Simulation summary

Task: estimate the HSE result for the (11-20) surface of Cr2TaNbC4 in R-3m (6.1 Å film).
Answer: work function 4.19 eV